Calculated properties

When a Cl atom (in Cl3Hf; bonded to Hf, and to Al of the surface; Cl-Hf 2.67 Å, Cl-surface Al 2.30 Å) of the adsorbed product of the step HfCl4 → HfCl3* + Cl* on bare α-Al2O3(0001) (coverage 0.73 per nm²) is calculated with r2SCAN on r2SCAN+rVV10 geometries (remark: the product may have lower forms), the Bader charge of Cl (ground state) is -0.75 e, the Bader charge of Cl (with the core hole, counting its charge) is 0.01 e and the adsorbate's gain of Bader electrons with the core hole (which overstates the charge transfer) is 0.21.

When a Cl atom (bonded to 3 Ru of the surface; one of 2 alike) of the adsorbed product of the step TiCl3* → TiCl2* + Cl* (earlier: TiCl4 dissociates at its bond to Cl) on bare Ru(0001) slab (surface coverage 0.99 nm⁻²) is calculated with r2SCAN on r2SCAN+rVV10 geometries (remark: the product may have lower forms), the Bader charge of Cl (ground state) is -0.47 e, the Bader charge of Cl (with the core hole, counting its charge) is -0.03 e and the adsorbate's gain of Bader electrons with the core hole (which overstates the charge transfer) is 0.62.

When a Cl atom (bonded to Ti, and to Al of the surface; one of 2 alike) of intact adsorbed TiCl4 on bare Al(111) slab (surface coverage 0.91 nm⁻²) is calculated with r2SCAN on r2SCAN+rVV10 geometries, the Bader charge of Cl (ground state) is -0.79 e, the Bader charge of Cl (with the core hole, counting its charge) is -0.12 e and the adsorbate's gain of Bader electrons with the core hole (which overstates the charge transfer) is 0.55.

When a Cl atom (bonded to 3 Mo of the surface; one of 2 alike) of reacted TiCl4 (split into Cl2Ti (on Mo and O) and 2 × Cl (on Mo)) on Mo(110)-(2×1)-O (θ = 1/2, 3-fold hollow sites) (surface coverage 0.89 nm⁻²) is calculated with r2SCAN on r2SCAN+rVV10 geometries (remark: other products may be lower), the Bader charge of Cl (ground state) is -0.57 e, the Bader charge of Cl (with the core hole, counting its charge) is -0.05 e and the adsorbate's gain of Bader electrons with the core hole (which overstates the charge transfer) is 0.56.

We ran r2SCAN on r2SCAN+rVV10 geometries on a Cl atom (bonded to 3 Rh of the surface) of reacted ClF3 (split into Cl (on Rh) and 3 × F (on Rh)) on bare Rh(111) slab (surface coverage 1.01 nm⁻²) (remark: other products may be lower) and found that its Bader charge of Cl (ground state) is -0.37 e, its Bader charge of Cl (with the core hole, counting its charge) is 0.01 e and its adsorbate's gain of Bader electrons with the core hole (which overstates the charge transfer) is 0.65.

We ran r2SCAN on r2SCAN+rVV10 geometries on a Cl atom (in Cl2Si; bonded to Si, and to Ir of the surface) of reacted Si2Cl6 (split into Cl2Si (on Ir), Cl3Si (on Ir) and Cl (on Ir)) on bare Ir(111) slab (surface coverage 0.98 nm⁻²) (remark: other products may be lower) and found that its Bader charge of Cl (ground state) is -0.63 e, its Bader charge of Cl (with the core hole, counting its charge) is -0.07 e and its adsorbate's gain of Bader electrons with the core hole (which overstates the charge transfer) is 0.82.

When a Cl atom (in Cl3MoO; bonded to Mo; one of 3 alike) of reacted MoOCl4 (split into Cl3MoO (on O) and Cl (on Si)) on amorphous SiO$_2$ with 4.1 F atoms/nm² (surface coverage 0.69 nm⁻²) is calculated with r2SCAN on r2SCAN+rVV10 geometries (remark: one small patch, and a learned potential made the glass; the surface is metastable, as it has a lower form; other products may be lower), the Bader charge of Cl (ground state) is -0.43 e, the Bader charge of Cl (with the core hole, counting its charge) is 0.13 e, the adsorbate's gain of Bader electrons with the core hole (which overstates the charge transfer) is 0.16 and the range of the initial-state Cl 2p3/2 shifts over the like atoms (highest less lowest) is 0.09 eV.

When a Cl atom (in Cl3Hf; bonded to Hf, and to Ti of the surface; one of 2 alike) of the adsorbed product of the step HfCl4 → HfCl3* + Cl* on clean rutile-TiO$_2$(110) slab (surface coverage 0.87 nm⁻²) is calculated with r2SCAN on r2SCAN+rVV10 geometries (remark: the product may have lower forms), the Bader charge of Cl (ground state) is -0.64 e, the Bader charge of Cl (with the core hole, counting its charge) is 0.05 e, the adsorbate's gain of Bader electrons with the core hole (which overstates the charge transfer) is 0.23 and the range of the initial-state Cl 2p3/2 shifts over the like atoms (highest less lowest) is 0.06 eV.

We ran r2SCAN on r2SCAN+rVV10 geometries on a Cl atom (bonded to Hf; one of 4 alike) of intact adsorbed HfCl4 on AlN(10-10), with one F on each top Al and one H on each top N (surface coverage 1.08 nm⁻²) and found that its Bader charge of Cl (ground state) is -0.56 e, its Bader charge of Cl (with the core hole, counting its charge) is 0.13 e, its adsorbate's gain of Bader electrons with the core hole (which overstates the charge transfer) is 0.10 and its range of the initial-state Cl 2p3/2 shifts over the like atoms (highest less lowest) is 0.11 eV.

When a Cl atom (bonded to Mo, and to 2 Ni of the surface) of intact adsorbed MoCl5 on pristine NiSi(010) in the Pnma setting with b as the smallest lattice parameter (surface coverage 0.89 nm⁻²) is calculated with r2SCAN on r2SCAN+rVV10 geometries (remark: the thin slab distorts; the surface is metastable, as it has a lower form; partly dissociated, with a bond stretched by over 18%; at best metastable, as a reacted form is lower), the Bader charge of Cl (ground state) is -0.55 e, the Bader charge of Cl (with the core hole, counting its charge) is -0.04 e and the adsorbate's gain of Bader electrons with the core hole (which overstates the charge transfer) is 0.59.

When a Cl atom (in ClOS; bonded to S, and to Hf of the surface) of reacted SOCl2 (split into ClOS (on Hf and O) and Cl (on Hf)) on hydroxylated (-111) surface of monoclinic HfO$_2$ with 2.3 terminal and 2.3 bridging OH groups per nm² (surface coverage 0.76 nm⁻²) is calculated with r2SCAN on r2SCAN+rVV10 geometries (remark: other products may be lower), the Bader charge of Cl (ground state) is -0.44 e, the Bader charge of Cl (with the core hole, counting its charge) is 0.10 e and the adsorbate's gain of Bader electrons with the core hole (which overstates the charge transfer) is 0.27.

We ran r2SCAN on r2SCAN+rVV10 geometries on a Cl atom (bonded to Ni and 2 Al of the surface) of reacted SiH3Cl (split into SiH3 (on Ni) and Cl (on Al and Ni)) on bare, unpassivated (110) NiAl (surface coverage 1.08 nm⁻²) (remark: other products may be lower) and found that its Bader charge of Cl (ground state) is -0.78 e, its Bader charge of Cl (with the core hole, counting its charge) is -0.16 e and its adsorbate's gain of Bader electrons with the core hole (which overstates the charge transfer) is 0.42.

We ran r2SCAN on r2SCAN+rVV10 geometries on a Cl atom (bonded to B; one of 3 alike) of intact adsorbed BCl3 on bare Si(100), with buckled dimers (p(2×2)) (coverage 0.85 per nm²) (remark: at best metastable, as a reacted form is lower) and found that its Bader charge of Cl (ground state) is -0.70 e, its Bader charge of Cl (with the core hole, counting its charge) is 0.01 e, its adsorbate's gain of Bader electrons with the core hole (which overstates the charge transfer) is 0.43 and its range of the initial-state Cl 2p3/2 shifts over the like atoms (highest less lowest) is 0.17 eV.

We ran r2SCAN on r2SCAN+rVV10 geometries on a Cl atom (bonded to Si; one of 2 alike) of intact adsorbed SiCl2 on bare Cu(111) (coverage 1.14 per nm²) (remark: at best metastable, as a reacted form is lower) and found that its Bader charge of Cl (ground state) is -0.74 e, its Bader charge of Cl (with the core hole, counting its charge) is -0.08 e and its adsorbate's gain of Bader electrons with the core hole (which overstates the charge transfer) is 0.76.

When a Cl atom (in Cl3Hf; bonded to Hf; accepting an H bond from O) of the adsorbed product of the step O-H* + HfCl4 → O-HfCl3* + HCl on (111) facet of Y$_2$O$_3$ in the bixbyite structure, hydroxylated to 3.1 bridging OH per nm² (surface coverage 0.52 nm⁻²) is calculated with r2SCAN on r2SCAN+rVV10 geometries (remark: the product may have lower forms), the Bader charge of Cl (ground state) is -0.69 e, the Bader charge of Cl (with the core hole, counting its charge) is 0.07 e and the adsorbate's gain of Bader electrons with the core hole (which overstates the charge transfer) is 0.22.

We ran r2SCAN on r2SCAN+rVV10 geometries on a Cl atom (in AlCl2; bonded to Al) of reacted AlCl3 (split into AlCl2 (on Ru) and Cl (on Al and Ru)) on bare, unpassivated (110) RuAl (surface coverage 1.00 nm⁻²) (remark: other products may be lower) and found that its Bader charge of Cl (ground state) is -0.80 e, its Bader charge of Cl (with the core hole, counting its charge) is -0.05 e and its adsorbate's gain of Bader electrons with the core hole (which overstates the charge transfer) is 0.69.